| formula | space group | theory | remark | result |
|---|---|---|---|---|
| Na3AgS2 | Ibam | r2SCAN meta-GGA | - | conduction-band effective mass 0.41 m₀ |
| Co12 Ho2 P7 | P6̄ | GGA-PBE | 4f levels left out | computed E_g sampled on the k-grid (possibly larger than the full-zone gap, set to 0 when less than 0.1 eV) 0.00 eV |